Simulation summary

formula & system & functional & E_vac − E_VBM [eV] \\
\hline
ZrS2 & ultrathin sheet & r2SCAN+rVV10 & 6.81 \\
HfZrS4 & ultrathin sheet, using the HfTiS4 cell parameters & optB86b-vdW & 6.28 \\